We ran B3LYP on orthorhombic Mg3MnO4 (Pmmm) and found that its theoretical widest gap in the density of states around E_F is 4.318 eV, its theoretical energy gap between occupied and unoccupied states is 4.318 eV and its largest atomic spin magnetic moment is 4.481 μB.
When W at the Cr position (site 1 of 2) in tetragonal AgBiCr2O8 (I-4) (1 of 8 replaced) is calculated with PBEsol, the theoretical widest gap in the density of states around E_F is 1.295 eV and the theoretical energy gap between occupied and unoccupied states is 1.295 eV.
We ran PBEsol+D3(BJ) on orthorhombic Ga3AlP3As (Pmm2) and found that its theoretical widest gap in the density of states around E_F is 1.314 eV and its theoretical energy gap between occupied and unoccupied states is 1.314 eV.
We ran HISS on a neutral missing Se atom (next to 4 Hg) in monoclinic CdHg5Se2Te4 (Cm) (36-atom simulation cell) and found that its theoretical widest gap in the density of states around E_F is 0.913 eV and its theoretical energy gap between occupied and unoccupied states is 0.913 eV.
We ran HSE06 on monoclinic ordered Mg0.2Cd0.8S (Cm) and found that its theoretical widest gap in the density of states around E_F is 2.383 eV and its theoretical energy gap between occupied and unoccupied states is 2.383 eV.
When Si at the Ga position (site 1 of 3) in triclinic Ga5Al2Sb7 (P1) (1 of 10 replaced) is calculated with HSE06, the theoretical widest gap in the density of states around E_F is 0.878 eV and the theoretical energy gap between occupied and unoccupied states is 0.000 eV.
We ran LDA on a neutral missing F atom (4-fold site) in tetragonal Li2BF5 (I41/amd) (32-atom simulation cell) and found that its theoretical widest gap in the density of states around E_F is 6.334 eV and its theoretical energy gap between occupied and unoccupied states is 0.305 eV.
We ran HISS on orthorhombic SiO2 (Ibam) and found that its theoretical widest gap in the density of states around E_F is 8.645 eV and its theoretical energy gap between occupied and unoccupied states is 8.645 eV. As measured, SiO2 (phase not stated) has a band gap of 9.0 eV (indirect).